Computed values

NaNbS2 (sodium niobium sulfide) in P63/mmc, hexagonal, uniaxial strain ∥ [0001]: -1% | PBE0@PBE | calculated minimum vertical band gap 2.630 eV